Calculated properties

With r²SCAN, we obtain for a neutral Al-on-Ti antisite in TiRu3Al2 [P4/mmm] (24-atom cell) a mean outward shift of the defect site's first shell of neighbours of -0.004 Å and a largest shift of a host atom of 0.017 Å.

With PBEsol, we obtain for substitutional platinum on the silver site (site 3 of 4) in triclinic Pd3Ag7 [P-1, #2] (1 in 21) a substitution energy of 0.09 eV.

Calculations on a neutral selenium antisite on the platinum site (site 3 of 3) in monoclinic VPt3SSe7 [Pm, #6] (24-atom cell) with HSE06+D3(BJ) yield a net spin moment of the cell of 3.625 μB and a largest spin moment on one atom of 1.810 μB.

With r²SCAN, we obtain for a neutral palladium vacancy (site 4 of 5) in tetragonal Pd12Au3Sb [P4/mmm, #123] (32-atom cell, from the pure elements) a formation energy of 1.08 eV.

With PET-MAD-S 1.6 (machine-learned potential), we obtain for a neutral gallium vacancy (9-fold site) in tetragonal SrPtGa6 [P4/mmm, #123] (32-atom cell, from the pure elements) a formation energy of 1.44 eV.

With PBEsol, we obtain for substitutional nitrogen on the oxygen site (site 3 of 4) in monoclinic Mg6CdZnO8 [C2/m, #12] (12.5% N) (remark: doubtful: the moment doesn't fit the electron count, so bands are partly filled on this k-mesh) a net spin moment of the cell of 0.750 μB and a largest spin moment on one atom of 0.439 μB.

With r2SCAN+rVV10, we obtain for substitutional nickel on the palladium site (next to 4 Pd and 8 V) in tetragonal V2Pd3 [I4/mmm, #139] (1 in 15) (remark: doubtful: it includes the strain energy of another functional's geometry) a substitution energy of 0.24 eV.

With HSE06, we obtain for substitutional arsenic on the molybdenum site in monoclinic BaMoO4 [C2/c, #15] (1 in 4) (remark: doubtful: it includes the strain energy of another functional's geometry) a substitution energy of 5.43 eV.

With ωB97X, we obtain for a neutral sulfur antisite on the selenium site (site 4 of 4) in triclinic SnGe2SSe2 [P1, #1] (36-atom cell) (remark: doubtful) a calculated widest gap near the Fermi level of 3.922 eV and a calculated gap between filled and empty levels of 3.922 eV.

With r²SCAN, we obtain for orthorhombic LaCoC2 [Amm2, #38] a density of states within about 0.4 eV of the Fermi level of 0.398 states/eV per atom.

Calculations on a neutral chromium vacancy in cubic AuInCr4S8 [F-43m, #216] (28-atom cell) with PBEsol yield a density of states within about 0.4 eV of the Fermi level of 0.318 states/eV per atom, a spin polarisation near the Fermi level of 76.47 %, a net spin moment of the cell of 17.96 μB and a largest spin moment on one atom of 2.717 μB.

Calculations on the (001) surface of YHfSb [P4/nmm] (8.1 Å film) with r²SCAN (remark: doubtful) yield a density of states within about 0.2 eV of the Fermi level of 0.665 states/eV per atom.